- hydroxylated (0001) surface of α-quartz SiO₂ with 9.7 geminal Si-OH groups per nm², etch step (*O)Si(OH)3 + H2O(g) → *OH + Si(OH)4(g) (H2O breaking the last Si-O back bond; once the site has reacted with 1 H2O), 1.44 nm² slab model: r²SCAN+rVV10 O–H distance of the newly created bond at the product geometry 0.97 Å